Simulation summary

Crystal & Space group & Theory & Remark & Result \\
\hline
orthorhombic CaSn$_2$O$_3$ & Pnma & r2SCAN+rVV10 & - & electron mass (along a) 0.26 m_e; electron mass (along b) 0.91 m_e; electron mass (along c) 1.0 m_e \\
orthorhombic ScNiSn & Pnma & r2SCAN meta-GGA & - & states at the Fermi level per eV per atom of its element (Sc 3d) 0.57; states at the Fermi level per eV per atom of its element (Ni 3d) 0.38; states at the Fermi level per eV per atom of its element (Sn 5s) 0.013; states at the Fermi level per eV per atom of its element (Sn 5p) 0.29 \\
rhombohedral Cs$_2$U$_3$PuO$_{12}$ & R$\bar{3}$m & r2SCAN+U & - & field gradient Vzz (Cs) 0.055 ×10²¹ V/m²; field gradient's asymmetry (Cs) 0.00; quadrupole coupling size (Cs) 0.0045 MHz; highest NQR line (Cs) 0.001 MHz \\
cubic VFeSb & F$\bar{4}$3m & r2SCAN meta-GGA & - & unscreened plasma energy of free electrons 1.58 eV; lowest plasmon 18.03 eV; sunlight absorbed by an opaque piece 52 %; daylight through a 10 nm film 24 %; mean interband ε2 from 800 to 2500 nm 26 \\
Zr10CoSb5 & I422 & r2SCAN meta-GGA & metallic, and in good metals electrons carry most of the heat & bulk over shear modulus 1.96; longitudinal sound speed 5.12 km/s; transverse sound speed 2.82 km/s; mean sound speed 3.15 km/s; Debye temperature 337 K; minimum lattice thermal conductivity 0.77 W/(m K) \\
tetragonal Pd$_9$ZnBi$_2$ & P4/mmm & r2SCAN meta-GGA & - & interband ε2 (3 eV) 13; interband ε2 (5 eV) 6.1 \\
orthorhombic zirconium monogermanide & Cmcm & r2SCAN meta-GGA & - & unscreened plasma energy of free electrons 3.41 eV; least unscreened plasma energy over polarisations 3.27 eV; lowest plasmon 17.83 eV; sunlight absorbed by an opaque piece 46 %; daylight through a 10 nm film 25 %; width of hyperbolic range 0.00 eV \\
triclinic Pr$_8$B$_7$Cl$_7$ & P$\bar{1}$ & r2SCAN meta-GGA & - & elastic constant (C45) 0.0 GPa; elastic constant (C46) 0.0 GPa; elastic constant (C56) -3.6 GPa \\
CuRuO3 & Im-3 & r2SCAN meta-GGA & - & shear modulus 90.5 GPa; Young's modulus 242 GPa; Poisson ratio 0.33; density 7.05 g/cm³; hydrostatic bulk modulus 243 GPa; universal anisotropy index 0.50 \\
tetragonal Ba$_5$Au$_3$ & I4/mcm & r2SCAN meta-GGA & - & states at the Fermi level 0.66 per eV per atom \\
tetragonal ScFe$_2$Pd$_9$ & P4/mmm & r2SCAN meta-GGA & - & field gradient Vzz (Sc) -0.08 ×10²¹ V/m²; field gradient's asymmetry (Sc) 0.00; quadrupole coupling size (Sc) 0.407 MHz; highest NQR line (Sc) 0.087 MHz; field gradient Vzz (Fe) -0.37 ×10²¹ V/m²; field gradient's asymmetry (Fe) 0.00 \\
tetragonal Cu$_8$SnS$_8$ & P$\bar{4}$m2 & r2SCAN meta-GGA & - & electrons per atom (filled shells, Cu 3d) 9.6; band centre from the Fermi level (filled shells, Cu 3d) -2.45 eV; electrons per atom (filled shells, Sn 5s) 1.2; band centre from the Fermi level (filled shells, Sn 5s) -8.80 eV; electrons per atom (filled shells, Sn 5p) 2.0; electrons per atom (filled shells, S 3p) 4.8 \\
monoclinic InGeTe$_3$ & P2$_1$/m & r2SCAN+rVV10 & - & field gradient Vzz (In) -7.82 ×10²¹ V/m²; field gradient's asymmetry (In) 0.39; quadrupole coupling size (In) 146 MHz; highest NQR line (In) 24.0 MHz; field gradient Vzz (Ge) 0.85 ×10²¹ V/m²; field gradient's asymmetry (Ge) 0.19 \\
tetragonal cadmium oxyorthosilicate & P4/nmm & r2SCAN meta-GGA & - & distance to the next valence band 0.00 eV \\
Sc2Co2Ge & C2/c & r2SCAN meta-GGA & - & mean Bader basin volume (Sc) 11.2 Å³; mean Bader basin volume (Co) 17.6 Å³; mean Bader basin volume (Ge) 20.7 Å³ \\
orthorhombic Nd$_3$OsO$_7$ & Cmcm & HSE06 hybrid DFT & 4f levels left out & theoretical least direct gap 2.50 eV \\